Compound & Space group & Case & Theory & Remark & Substitutional energy [eV] \\
\hline
GaAlAsSb & R3m & Mg substituting for Ga (next to 4 As), 1 in 8 & r2SCAN & - & -0.2 \\
Cu11 In9 & No. 10 & Cd-on-In substitution (site 1 of 5), substituted fraction x = 1/18 & BLYP & doubtful: it includes the strain energy of another functional's geometry & -0.4 \\
Sc3Al2N5 & R-3m & C substituting for N (site 3 of 3), 1 in 20 & r2SCAN & - & 4.3 \\
L21 MnCo2Si & - & Au-on-Mn substitution, substituted fraction x = 1/8 & PBEsol & - & 2.2 \\
ScAsS3 & Pnma & Sn substituting for As, 1 in 8 & r2SCAN+D3(BJ) & - & -0.4 \\
S4 V1 W1 & No. 164 & Cr-on-vanadium substitution, substituted fraction x = 1/6 & rVV10 & - & 0.8 \\
Ni1 Ti2 & No. 227 & As-on-Ni substitution, substituted fraction x = 1/8 & rev-vdW-DF2 & doubtful: it includes the strain energy of another functional's geometry & -1.0 \\
Y2AsSb & R-3m & Pb substituting for Y, 1 in 14 & HSE06 & doubtful: it includes the strain energy of another functional's geometry & 4.0 \\
BeZnI4 & C2 & S substituting for I, 1 in 24 & r2SCAN+D3(BJ) & - & 1.5 \\
CaZnO2 & Pnma & Ag substituting for Ca, 1 in 8 & LDA & doubtful: it includes the strain energy of another functional's geometry & 7.2 \\
As5 Ga3 In3 Sb1 & No. 25 & Pb-on-In substitution (next to 4 As), substituted fraction x = 1/6 & PBEsol & doubtful & 1.1 \\
L12 Fe3Ga & No. 221 & W-on-Fe substitution, substituted fraction x = 1/24 & r2SCAN & doubtful: it includes the strain energy of another functional's geometry & 1.6 \\
beta-mercury tetraborate & - & Al-on-Hg substitution, substituted fraction x = 1/4 & r2SCAN & - & -3.5 \\
Au1 Pt5 & No. 123 & Ni-on-Pt substitution (site 3 of 3), substituted fraction x = 1/20 & PET-OMat-S (machine-learned potential) & - & -0.2 \\
CaCu2Si & P63/mmc & Pt substituting for Cu, 1 in 16 & AM05 & doubtful: it includes the strain energy of another functional's geometry & -1.1 \\
orthorhombic ruthenium diboride & - & Ca-on-Ru substitution, substituted fraction x = 1/8 & TM & doubtful: it includes the strain energy of another functional's geometry & 4.6 \\